Relaxed structures from a DFT study of Te on Se's site in free-standing monolayer WSSe (Janus 2H)

They can include metastable forms and reference structures, such as a clean host or a free molecule. Learned potentials proposed many of the starting structures, and made any amorphous part.

A slab (S36Se35TeW36, charge +2, net moment 2 μB), relaxed in r2SCAN+rVV10:
108
Lattice="19.4011 0 0 -9.7005 16.8018 0 0 0 19" pbc="T T F"
Te 0 1.868 7.739
Se 3.27 1.866 8.007
Se 6.477 1.865 8.027
Se 9.699 1.868 8.031
Se 12.928 1.868 8.027
Se 16.135 1.862 8.007
Se -1.629 4.698 8.007
Se 1.632 4.694 8.009
Se 4.856 4.673 8.027
Se 8.089 4.669 8.032
Se 11.316 4.666 8.031
Se 14.541 4.673 8.026
Se -3.237 7.473 8.028
Se -0.001 7.481 8.022
Se 3.24 7.476 8.028
Se 6.469 7.466 8.032
Se 9.699 7.468 8.032
Se 12.935 7.47 8.031
Se -4.852 10.268 8.031
Se -1.614 10.271 8.029
Se 1.618 10.268 8.029
Se 4.849 10.268 8.031
Se 8.086 10.266 8.031
Se 11.318 10.263 8.031
Se -6.459 13.061 8.027
Se -3.231 13.064 8.029
Se -0.002 13.069 8.029
Se 3.234 13.067 8.029
Se 6.463 13.057 8.026
Se 9.7 13.059 8.025
Se -8.064 15.837 8.006
Se 8.069 15.841 8.007
Se -4.84 15.863 8.02
Se -1.611 15.869 8.028
Se 1.615 15.865 8.028
Se 4.837 15.862 8.021
W 3.234 0 9.708
W 9.706 0.002 9.73
W 12.928 0.002 9.726
W 1.637 2.804 9.685
W 4.864 2.805 9.724
W 8.082 2.803 9.731
W 11.316 2.795 9.73
W 14.549 2.804 9.723
W 17.761 2.813 9.684
W 0.006 5.609 9.71
W 3.234 5.608 9.725
W 6.469 5.595 9.731
W 9.706 5.603 9.732
W 12.928 5.605 9.73
W 16.162 5.6 9.723
W -4.845 8.405 9.731
W -1.621 8.405 9.727
W 1.618 8.397 9.727
W 4.857 8.405 9.731
W 8.08 8.403 9.732
W 11.317 8.395 9.732
W -3.233 11.196 9.73
W 0.006 11.204 9.729
W 3.23 11.204 9.73
W 6.467 11.193 9.731
W 9.706 11.202 9.73
W 12.93 11.202 9.73
W -4.843 14.002 9.726
W -1.621 14.004 9.729
W 1.617 13.995 9.729
W 4.855 14.002 9.726
W 8.078 13.996 9.722
W 11.32 13.988 9.723
W -3.23 16.796 9.726
W 6.462 16.792 9.709
W 9.708 16.783 9.684
S -0.002 1.867 11.178
S 3.232 1.867 11.235
S 16.174 1.862 11.234
S -1.61 4.663 11.235
S 1.614 4.658 11.235
S -8.085 15.87 11.234
S -4.857 15.872 11.25
S 8.09 15.875 11.233
S 6.468 1.862 11.257
S 9.699 1.868 11.26
S 12.938 1.867 11.257
S 4.847 4.668 11.256
S 8.088 4.669 11.261
S 11.318 4.664 11.26
S 14.549 4.668 11.255
S -3.232 7.464 11.258
S -0.002 7.464 11.252
S 3.236 7.469 11.258
S 6.468 7.464 11.261
S 9.698 7.469 11.261
S 12.937 7.469 11.26
S -4.852 10.27 11.26
S -1.613 10.269 11.258
S 1.617 10.264 11.258
S 4.848 10.27 11.261
S 8.087 10.269 11.26
S 11.318 10.265 11.26
S -6.462 13.07 11.257
S -3.233 13.066 11.258
S -0.002 13.07 11.258
S 3.237 13.071 11.258
S 6.467 13.065 11.257
S 9.699 13.07 11.255
S -1.614 15.87 11.258
S 1.618 15.865 11.258
S 4.852 15.872 11.25

A slab (S36Se35TeW36, charge +1, net moment 1 μB), relaxed in r2SCAN+rVV10:
108
Lattice="19.4011 0 0 -9.7005 16.8018 0 0 0 19" pbc="T T F"
Te 0 1.866 7.731
Se 3.271 1.868 7.999
Se 6.482 1.866 8.026
Se 9.7 1.865 8.034
Se 12.922 1.868 8.028
Se 16.134 1.863 8.001
Se -1.633 4.702 8
Se 1.636 4.698 8
Se 4.86 4.673 8.024
Se 8.088 4.67 8.035
Se 11.316 4.667 8.036
Se 14.539 4.672 8.025
Se -3.237 7.477 8.027
Se -0.001 7.482 8.019
Se 3.24 7.48 8.027
Se 6.473 7.469 8.036
Se 9.7 7.465 8.038
Se 12.931 7.472 8.035
Se -4.851 10.266 8.034
Se -1.616 10.274 8.031
Se 1.62 10.271 8.031
Se 4.85 10.266 8.034
Se 8.084 10.265 8.036
Se 11.32 10.262 8.035
Se -6.461 13.059 8.026
Se -3.226 13.064 8.031
Se 0 13.066 8.033
Se 3.23 13.067 8.032
Se 6.463 13.056 8.027
Se 9.699 13.053 8.024
Se -8.062 15.836 7.998
Se 8.064 15.839 8
Se -4.837 15.858 8.018
Se -1.612 15.868 8.031
Se 1.615 15.865 8.032
Se 4.834 15.858 8.019
W 3.238 0.001 9.699
W 12.933 0.003 9.726
W 1.633 2.809 9.674
W 4.862 2.8 9.718
W 8.087 2.804 9.733
W 11.312 2.798 9.733
W 14.548 2.8 9.719
W 17.767 2.816 9.674
W 0.004 5.602 9.701
W 3.24 5.611 9.719
W 6.466 5.599 9.732
W 9.705 5.598 9.737
W 12.933 5.606 9.732
W 16.159 5.604 9.719
W -4.847 8.4 9.732
W -1.616 8.407 9.726
W 1.614 8.401 9.726
W 4.855 8.4 9.733
W 8.086 8.404 9.737
W 11.314 8.398 9.737
W -6.465 11.203 9.732
W -3.236 11.199 9.732
W 0.004 11.199 9.732
W 3.234 11.205 9.733
W 6.463 11.197 9.733
W 9.705 11.195 9.732
W -4.844 13.997 9.724
W -1.615 14.004 9.732
W 1.613 13.999 9.732
W 4.853 13.997 9.726
W 8.082 13.997 9.719
W 11.316 13.992 9.718
W -3.234 16.799 9.725
W 0.004 16.799 9.733
W 6.458 16.796 9.702
W 9.706 16.777 9.672
S -0.001 1.863 11.169
S 3.226 1.869 11.228
S 16.18 1.864 11.229
S -1.613 4.663 11.229
S 1.616 4.659 11.229
S -0.002 7.456 11.249
S -8.083 15.874 11.227
S -4.859 15.87 11.248
S 8.089 15.878 11.228
S 6.468 1.864 11.258
S 9.699 1.863 11.266
S 12.937 1.868 11.259
S 4.846 4.663 11.255
S 8.082 4.669 11.266
S 11.322 4.665 11.266
S 14.552 4.663 11.255
S -3.227 7.465 11.258
S 3.231 7.468 11.258
S 6.47 7.466 11.266
S 9.699 7.464 11.269
S 12.935 7.47 11.266
S -4.851 10.266 11.264
S -1.616 10.269 11.262
S 1.62 10.264 11.262
S 4.848 10.266 11.265
S 8.084 10.272 11.266
S 11.322 10.268 11.266
S -6.467 13.073 11.257
S -3.231 13.068 11.262
S -0.002 13.065 11.264
S 3.235 13.072 11.263
S 6.471 13.069 11.258
S 9.699 13.069 11.255
S -1.62 15.871 11.262
S 1.622 15.867 11.263
S 4.855 15.869 11.25

A slab (S36Se35TeW36), relaxed in r2SCAN+rVV10:
108
Lattice="19.4011 0 0 -9.7005 16.8018 0 0 0 19" pbc="T T F"
Te 0.001 1.867 7.734
Se 3.271 1.866 8
Se 6.479 1.867 8.027
Se 9.701 1.867 8.033
Se 12.923 1.866 8.027
Se 16.132 1.864 8.001
Se -1.633 4.699 8.001
Se 1.634 4.699 8.001
Se 4.862 4.674 8.024
Se 8.088 4.669 8.035
Se 11.315 4.668 8.035
Se 14.541 4.673 8.025
Se -3.238 7.477 8.027
Se 0.001 7.483 8.019
Se 3.24 7.477 8.027
Se 6.471 7.469 8.035
Se 9.701 7.467 8.038
Se 12.932 7.469 8.035
Se -4.85 10.267 8.033
Se -1.616 10.272 8.031
Se 1.618 10.272 8.031
Se 4.851 10.267 8.034
Se 8.084 10.263 8.035
Se 11.318 10.263 8.035
Se -6.461 13.057 8.026
Se -3.229 13.065 8.03
Se 0.001 13.068 8.032
Se 3.23 13.065 8.031
Se 6.462 13.057 8.027
Se 9.701 13.055 8.024
Se -8.064 15.838 8
Se 8.065 15.837 8
Se -4.836 15.86 8.018
Se -1.612 15.867 8.03
Se 1.613 15.866 8.031
Se 4.837 15.86 8.019
W 6.47 -0.001 9.724
W 9.701 -0.001 9.731
W 12.932 -0.002 9.725
W 1.637 2.811 9.675
W 4.859 2.802 9.718
W 8.087 2.8 9.731
W 11.316 2.8 9.732
W 14.544 2.801 9.719
W 17.766 2.811 9.675
W -3.238 5.606 9.719
W 0.001 5.606 9.701
W 3.24 5.606 9.719
W 6.47 5.601 9.731
W 9.701 5.601 9.735
W 12.933 5.601 9.731
W -4.85 8.402 9.731
W -1.616 8.403 9.724
W 1.618 8.403 9.725
W 4.852 8.402 9.732
W 8.085 8.4 9.735
W 11.318 8.4 9.735
W -6.465 11.199 9.731
W -3.232 11.201 9.73
W 0.001 11.202 9.73
W 3.234 11.201 9.731
W 6.467 11.199 9.732
W 9.701 11.199 9.731
W -8.081 13.993 9.718
W -4.848 14 9.724
W -1.616 14.001 9.73
W 1.617 14.001 9.731
W 4.849 13.999 9.725
W 8.083 13.993 9.718
W -6.462 16.799 9.7
W 6.463 16.798 9.701
W 9.701 16.779 9.674
S 0.002 1.866 11.169
S 3.227 1.866 11.227
S 16.176 1.865 11.228
S -1.612 4.66 11.227
S 1.613 4.66 11.227
S 0.001 7.46 11.247
S -8.086 15.875 11.226
S -4.857 15.872 11.246
S 4.858 15.871 11.248
S 8.089 15.875 11.227
S 6.465 1.865 11.255
S 9.701 1.866 11.262
S 12.937 1.865 11.256
S 4.848 4.665 11.253
S 8.084 4.666 11.263
S 11.319 4.666 11.263
S 14.554 4.665 11.253
S -3.23 7.466 11.256
S 3.232 7.466 11.256
S 6.467 7.467 11.263
S 9.702 7.467 11.266
S 12.936 7.467 11.263
S -4.849 10.268 11.262
S -1.616 10.266 11.259
S 1.617 10.266 11.259
S 4.85 10.268 11.263
S 8.085 10.269 11.263
S 11.318 10.269 11.263
S -6.466 13.07 11.255
S -3.234 13.07 11.259
S 0 13.068 11.261
S 3.235 13.069 11.26
S 6.468 13.07 11.256
S 9.702 13.071 11.253
S -1.619 15.869 11.259
S 1.619 15.868 11.26

A slab (S36Se35TeW36), relaxed in HSE06:
108
Lattice="19.3317 0 0 -9.6658 16.7417 0 0 0 19" pbc="T T F"
Te 0 1.86 7.741
Se 3.258 1.859 8.002
Se 6.456 1.86 8.028
Se 9.666 1.86 8.035
Se 12.876 1.859 8.028
Se 16.074 1.858 8.002
Se -1.627 4.683 8.002
Se 1.628 4.683 8.002
Se 4.844 4.657 8.026
Se 8.059 4.652 8.036
Se 11.274 4.652 8.036
Se 14.488 4.656 8.026
Se 6.448 7.443 8.037
Se 9.666 7.44 8.039
Se 12.885 7.443 8.036
Se -3.228 7.451 8.028
Se 0 7.457 8.021
Se 3.229 7.451 8.029
Se -4.833 10.231 8.035
Se -1.611 10.236 8.032
Se 1.612 10.236 8.032
Se 4.833 10.231 8.035
Se 8.055 10.226 8.037
Se 11.277 10.227 8.036
Se -6.438 13.011 8.028
Se -3.218 13.019 8.032
Se 0 13.021 8.034
Se 3.218 13.018 8.032
Se 6.438 13.01 8.028
Se 9.666 13.008 8.026
Se -8.035 15.781 8.002
Se -4.819 15.804 8.02
Se -1.607 15.81 8.032
Se 1.607 15.809 8.032
Se 4.819 15.803 8.02
Se 8.036 15.78 8.002
W 6.446 -0.001 9.721
W 9.666 -0.001 9.728
W 12.886 -0.001 9.721
W 1.631 2.802 9.672
W 4.841 2.792 9.715
W 8.057 2.79 9.728
W 11.275 2.79 9.728
W 14.491 2.791 9.715
W 17.702 2.801 9.672
W -3.227 5.587 9.715
W 0 5.586 9.698
W 3.228 5.587 9.716
W 6.447 5.582 9.728
W 9.666 5.581 9.732
W 12.886 5.581 9.728
W -4.834 8.372 9.728
W -1.611 8.373 9.721
W 1.612 8.373 9.722
W 4.835 8.372 9.729
W 8.056 8.37 9.732
W 11.277 8.37 9.732
W -6.443 11.159 9.728
W -3.221 11.161 9.728
W 0 11.162 9.727
W 3.222 11.161 9.728
W 6.443 11.159 9.729
W 9.666 11.158 9.728
W -4.831 13.95 9.721
W 4.831 13.949 9.721
W 8.053 13.943 9.715
W 11.279 13.944 9.716
W -1.61 13.951 9.727
W 1.61 13.951 9.727
W -6.439 16.74 9.698
W 6.44 16.738 9.698
W 9.666 16.719 9.672
S 0.001 1.86 11.163
S 3.214 1.86 11.22
S 6.442 1.859 11.249
S 12.89 1.858 11.249
S 16.118 1.859 11.22
S -1.606 4.644 11.22
S 1.607 4.644 11.221
S 4.83 4.649 11.246
S 14.502 4.648 11.246
S -3.219 7.439 11.249
S 0 7.433 11.24
S 3.22 7.44 11.249
S -6.444 13.024 11.249
S 6.444 13.023 11.249
S 9.666 13.024 11.246
S -8.058 15.819 11.22
S -4.84 15.816 11.24
S 4.84 15.815 11.24
S 8.059 15.818 11.22
S 9.666 1.859 11.255
S 8.054 4.649 11.256
S 11.278 4.649 11.256
S 6.443 7.44 11.257
S 9.667 7.44 11.259
S 12.89 7.44 11.256
S -4.832 10.231 11.256
S -1.61 10.229 11.253
S 1.61 10.229 11.253
S 4.832 10.231 11.256
S 8.055 10.232 11.257
S 11.277 10.232 11.256
S -3.223 13.023 11.252
S 0 13.021 11.254
S 3.223 13.023 11.253
S -1.613 15.812 11.252
S 1.613 15.812 11.252

A slab (S36Se35TeW36, charge -1, net moment 1 μB), relaxed in r2SCAN+rVV10:
108
Lattice="19.4011 0 0 -9.7005 16.8018 0 0 0 19" pbc="T T F"
Te 0.001 1.866 7.736
Se 3.272 1.864 8.001
Se 6.479 1.867 8.03
Se 9.701 1.866 8.036
Se 12.923 1.867 8.03
Se 16.131 1.864 8.001
Se -1.633 4.7 8.001
Se 1.634 4.7 8.001
Se 4.862 4.673 8.026
Se 8.088 4.668 8.038
Se 11.314 4.668 8.038
Se 14.54 4.673 8.026
Se -3.24 7.477 8.03
Se 0.001 7.483 8.02
Se 3.241 7.478 8.03
Se 6.471 7.469 8.038
Se 9.701 7.466 8.042
Se 12.931 7.469 8.038
Se -4.85 10.267 8.036
Se -1.617 10.272 8.033
Se 1.618 10.272 8.033
Se 4.851 10.267 8.036
Se 8.084 10.263 8.038
Se 11.318 10.263 8.038
Se -6.46 13.057 8.029
Se -3.229 13.064 8.033
Se 0.001 13.067 8.035
Se 3.23 13.064 8.033
Se 6.461 13.057 8.03
Se 9.701 13.053 8.026
Se -8.063 15.836 8.001
Se 8.064 15.836 8.002
Se -4.835 15.859 8.02
Se -1.611 15.866 8.033
Se 1.613 15.866 8.033
Se 4.836 15.859 8.02
W 9.701 -0.001 9.73
W 1.639 2.812 9.673
W 4.858 2.803 9.717
W 8.088 2.8 9.733
W 11.314 2.8 9.733
W 14.545 2.803 9.717
W 17.763 2.812 9.673
W 0.001 5.606 9.698
W 3.24 5.605 9.719
W 6.47 5.601 9.732
W 9.701 5.599 9.735
W 12.933 5.601 9.732
W 16.162 5.604 9.719
W -4.852 8.402 9.731
W -1.615 8.403 9.725
W 1.617 8.403 9.725
W 4.853 8.402 9.731
W 8.084 8.4 9.737
W 11.319 8.4 9.737
W -6.466 11.197 9.732
W -3.233 11.201 9.731
W 0.001 11.201 9.73
W 3.234 11.201 9.732
W 6.467 11.198 9.733
W 9.701 11.198 9.73
W -4.846 14 9.723
W -1.616 14.001 9.731
W 1.618 14.001 9.731
W 4.848 14 9.723
W 8.084 13.992 9.719
W 11.319 13.992 9.718
W -6.461 16.798 9.7
W -3.231 16.799 9.725
W 3.232 16.799 9.725
W 6.462 16.798 9.7
W 9.701 16.777 9.671
S 0.001 1.865 11.161
S 3.227 1.866 11.223
S 16.175 1.865 11.223
S -1.611 4.66 11.223
S 1.612 4.66 11.223
S 0.001 7.458 11.244
S -8.087 15.875 11.222
S -4.857 15.871 11.244
S 4.858 15.871 11.244
S 8.089 15.875 11.223
S 6.464 1.865 11.252
S 9.701 1.864 11.26
S 12.938 1.865 11.252
S 4.848 4.664 11.25
S 8.084 4.666 11.261
S 11.318 4.666 11.261
S 14.554 4.664 11.25
S -3.231 7.466 11.252
S 3.232 7.466 11.252
S 6.465 7.466 11.261
S 9.701 7.466 11.264
S 12.937 7.466 11.261
S -4.849 10.267 11.26
S -1.615 10.266 11.256
S 1.616 10.266 11.257
S 4.85 10.267 11.26
S 8.085 10.269 11.261
S 11.317 10.269 11.261
S -6.466 13.071 11.252
S -3.235 13.069 11.256
S 0.001 13.067 11.258
S 3.236 13.069 11.257
S 6.467 13.071 11.252
S 9.701 13.07 11.25
S -1.618 15.868 11.256
S 1.619 15.868 11.257

A slab (S36Se35TeW36, charge -2), relaxed in r2SCAN+rVV10:
108
Lattice="19.4011 0 0 -9.7005 16.8018 0 0 0 19" pbc="T T F"
Te 0.001 1.866 7.74
Se 3.273 1.862 7.995
Se 6.48 1.866 8.033
Se 9.701 1.864 8.029
Se 12.922 1.866 8.03
Se 16.13 1.862 7.992
Se -1.632 4.699 7.997
Se 1.634 4.698 7.999
Se 4.864 4.672 8.024
Se 8.087 4.667 8.035
Se 11.315 4.667 8.034
Se 14.538 4.673 8.022
Se -3.239 7.477 8.03
Se 0.001 7.481 8.011
Se 3.24 7.476 8.031
Se 6.471 7.467 8.03
Se 9.701 7.466 8.042
Se 12.931 7.468 8.029
Se -4.849 10.267 8.033
Se -1.618 10.272 8.03
Se 1.619 10.271 8.029
Se 4.85 10.266 8.033
Se 8.085 10.262 8.034
Se 11.317 10.262 8.035
Se -6.461 13.057 8.033
Se -3.229 13.063 8.026
Se 0 13.067 8.036
Se 3.23 13.063 8.025
Se 6.462 13.057 8.031
Se 9.702 13.052 8.019
Se -8.062 15.836 8
Se 8.064 15.836 7.999
Se -4.837 15.859 8.02
Se -1.611 15.865 8.031
Se 1.611 15.865 8.03
Se 4.838 15.859 8.017
W 3.239 0.001 9.697
W 9.701 0.003 9.727
W 16.162 0.001 9.694
W 1.653 2.813 9.672
W 4.848 2.803 9.716
W 8.098 2.8 9.729
W 11.305 2.801 9.728
W 14.555 2.802 9.713
W 17.748 2.814 9.67
W 0 5.61 9.694
W 3.241 5.596 9.715
W 6.47 5.605 9.727
W 9.702 5.591 9.733
W 12.931 5.605 9.725
W 16.162 5.596 9.714
W -1.605 8.402 9.719
W 1.606 8.403 9.72
W 4.864 8.402 9.728
W 8.074 8.401 9.732
W 11.329 8.4 9.732
W 14.539 8.402 9.727
W -3.233 11.204 9.726
W 0.001 11.192 9.726
W 3.233 11.204 9.726
W 6.468 11.189 9.729
W 9.7 11.202 9.727
W 12.936 11.189 9.729
W -4.836 13.999 9.722
W -1.626 14.001 9.727
W 1.628 14 9.726
W 4.837 14 9.72
W 8.094 13.993 9.715
W 11.308 13.993 9.716
W -3.229 16.791 9.723
W 3.232 16.791 9.72
W 9.702 16.766 9.673
S -0.001 1.868 11.149
S 3.227 1.863 11.225
S 6.466 1.865 11.243
S 12.937 1.865 11.241
S 16.174 1.863 11.222
S -1.611 4.66 11.218
S 1.611 4.66 11.219
S 4.85 4.664 11.247
S 14.553 4.664 11.244
S -3.231 7.465 11.24
S 0 7.457 11.242
S 3.231 7.466 11.241
S -6.467 13.07 11.243
S 0.001 13.067 11.247
S 6.467 13.07 11.242
S -8.085 15.873 11.221
S -4.858 15.87 11.24
S 4.859 15.871 11.238
S 8.085 15.874 11.219
S 9.702 1.863 11.259
S 8.082 4.665 11.256
S 11.321 4.665 11.256
S 6.467 7.464 11.26
S 9.701 7.467 11.253
S 12.936 7.464 11.259
S -4.847 10.266 11.255
S -1.616 10.264 11.25
S 1.618 10.264 11.251
S 4.848 10.267 11.254
S 8.086 10.267 11.256
S 11.317 10.267 11.256
S -3.233 13.066 11.256
S 3.235 13.067 11.255
S 9.701 13.068 11.25
S -1.616 15.867 11.253
S 1.618 15.867 11.251

A slab (S36Se35TeW36, charge -2, net moment 2 μB), relaxed in r2SCAN+rVV10:
108
Lattice="19.4011 0 0 -9.7005 16.8018 0 0 0 19" pbc="T T F"
Te 0.002 1.867 7.739
Se 3.274 1.863 7.993
Se 6.482 1.866 8.032
Se 9.703 1.865 8.029
Se 12.924 1.866 8.032
Se 16.131 1.863 7.994
Se -1.631 4.699 8
Se 1.636 4.699 7.998
Se 4.866 4.673 8.024
Se 8.089 4.668 8.035
Se 11.316 4.668 8.037
Se 14.539 4.673 8.023
Se -3.238 7.477 8.032
Se 0.002 7.482 8.012
Se 3.242 7.477 8.032
Se 6.473 7.468 8.03
Se 9.703 7.467 8.043
Se 12.932 7.468 8.03
Se -4.847 10.267 8.035
Se -1.616 10.271 8.03
Se 1.62 10.272 8.032
Se 4.852 10.266 8.034
Se 8.087 10.262 8.037
Se 11.319 10.262 8.035
Se -6.459 13.057 8.031
Se -3.227 13.063 8.025
Se 0.002 13.068 8.036
Se 3.232 13.063 8.026
Se 6.464 13.057 8.032
Se 9.703 13.052 8.018
Se -8.061 15.836 8
Se 8.065 15.835 7.999
Se -4.834 15.859 8.017
Se -1.609 15.865 8.032
Se 1.613 15.865 8.03
Se 4.839 15.859 8.019
W 3.243 0.002 9.695
W 9.705 0.004 9.727
W 16.166 0.002 9.695
W 1.655 2.814 9.67
W 4.849 2.801 9.715
W 8.099 2.801 9.729
W 11.306 2.798 9.729
W 14.556 2.804 9.715
W 17.751 2.811 9.67
W 0.004 5.611 9.695
W 3.24 5.597 9.715
W 6.474 5.606 9.727
W 9.701 5.593 9.733
W 12.935 5.606 9.727
W 16.161 5.597 9.715
W -1.603 8.403 9.72
W 1.607 8.401 9.72
W 4.865 8.402 9.728
W 8.075 8.398 9.733
W 11.33 8.401 9.733
W 14.54 8.4 9.728
W -3.229 11.206 9.727
W 0 11.194 9.727
W 3.237 11.205 9.727
W 6.467 11.191 9.729
W 9.705 11.203 9.727
W 12.935 11.191 9.729
W -4.834 14 9.72
W -1.625 13.999 9.727
W 1.629 14.001 9.727
W 4.838 13.998 9.721
W 8.096 13.993 9.715
W 11.309 13.991 9.715
W -3.231 16.792 9.721
W 3.231 16.792 9.721
W 9.7 16.768 9.672
S 0.003 1.868 11.149
S 3.229 1.863 11.223
S 6.467 1.865 11.242
S 12.939 1.865 11.242
S 16.176 1.864 11.223
S -1.608 4.66 11.217
S 1.613 4.66 11.218
S 4.851 4.664 11.244
S 14.554 4.664 11.246
S -3.229 7.466 11.242
S 0.002 7.457 11.243
S 3.233 7.466 11.242
S 1.619 10.264 11.25
S -6.464 13.071 11.242
S 0.002 13.068 11.247
S 6.469 13.071 11.242
S 9.703 13.069 11.25
S -8.083 15.874 11.217
S -4.856 15.87 11.239
S -1.615 15.867 11.25
S 4.861 15.871 11.237
S 8.087 15.873 11.219
S 9.702 1.863 11.259
S 8.083 4.664 11.257
S 11.322 4.665 11.255
S 6.467 7.464 11.261
S 9.703 7.467 11.254
S 12.938 7.465 11.261
S -4.845 10.267 11.253
S -1.615 10.264 11.251
S 4.85 10.266 11.255
S 8.087 10.268 11.255
S 11.318 10.268 11.257
S -3.233 13.067 11.255
S 3.236 13.067 11.256
S 1.619 15.867 11.252

A slab (S36Se35TeW36), relaxed in rev-vdW-DF2:
108
Lattice="19.4273 0 0 -9.7137 16.8245 0 0 0 19" pbc="T T F"
Te 0 1.87 7.72
Se 3.274 1.869 7.986
Se 6.487 1.87 8.012
Se 9.714 1.87 8.019
Se 12.94 1.869 8.013
Se 16.153 1.867 7.987
Se -1.636 4.706 7.987
Se 1.636 4.706 7.986
Se 4.868 4.68 8.01
Se 8.098 4.675 8.021
Se 11.329 4.675 8.021
Se 14.56 4.679 8.01
Se -3.244 7.487 8.012
Se 0 7.493 8.005
Se 3.244 7.488 8.013
Se 6.479 7.48 8.021
Se 9.714 7.477 8.023
Se 12.948 7.48 8.02
Se -4.857 10.281 8.019
Se -1.619 10.286 8.016
Se 1.62 10.286 8.017
Se 4.857 10.281 8.019
Se 8.094 10.278 8.021
Se 11.333 10.278 8.02
Se -6.47 13.075 8.012
Se -3.234 13.083 8.016
Se 0 13.086 8.018
Se 3.234 13.083 8.017
Se 6.47 13.075 8.013
Se 9.714 13.073 8.01
Se -8.075 15.859 7.986
Se -4.843 15.882 8.004
Se -1.615 15.888 8.016
Se 1.615 15.888 8.017
Se 4.843 15.881 8.005
Se 8.075 15.859 7.986
W 6.478 0 9.726
W 9.713 0 9.734
W 12.949 -0.001 9.728
W 1.639 2.816 9.677
W 4.865 2.807 9.721
W 8.097 2.804 9.734
W 11.331 2.804 9.734
W 14.563 2.806 9.722
W 17.79 2.815 9.678
W 0 5.614 9.704
W 3.244 5.614 9.722
W 6.478 5.609 9.733
W 9.714 5.609 9.738
W 12.95 5.609 9.733
W 16.184 5.614 9.721
W -4.858 8.414 9.734
W -1.619 8.415 9.727
W 1.619 8.415 9.727
W 4.858 8.414 9.734
W 8.095 8.412 9.738
W 11.333 8.412 9.738
W -6.475 11.215 9.734
W -3.238 11.217 9.733
W 0 11.217 9.733
W 3.238 11.216 9.734
W 6.475 11.214 9.734
W 9.714 11.214 9.733
W -4.855 14.019 9.726
W -1.618 14.02 9.733
W 1.618 14.02 9.733
W 4.855 14.018 9.728
W 8.093 14.012 9.721
W 11.335 14.013 9.721
W -6.471 16.822 9.702
W 6.471 16.821 9.704
W 9.714 16.802 9.677
S 0.001 1.869 11.183
S 3.23 1.869 11.241
S 16.198 1.868 11.242
S -1.614 4.667 11.242
S 1.615 4.667 11.242
S -8.098 15.897 11.24
S 8.099 15.896 11.241
S 6.473 1.868 11.27
S 9.713 1.868 11.277
S 12.954 1.868 11.271
S 4.854 4.672 11.268
S 8.094 4.673 11.278
S 11.334 4.673 11.278
S 14.573 4.672 11.268
S -3.236 7.476 11.27
S 0 7.47 11.262
S 3.236 7.476 11.27
S 6.475 7.477 11.278
S 9.714 7.478 11.28
S 12.953 7.477 11.277
S -4.856 10.282 11.276
S -1.619 10.28 11.274
S 1.618 10.28 11.274
S 4.856 10.282 11.277
S 8.095 10.283 11.278
S 11.333 10.283 11.277
S -6.476 13.088 11.27
S -3.239 13.088 11.273
S 0 13.086 11.275
S 3.239 13.087 11.274
S 6.476 13.088 11.27
S 9.714 13.089 11.267
S -4.864 15.894 11.261
S -1.621 15.89 11.273
S 1.62 15.89 11.274
S 4.864 15.893 11.262
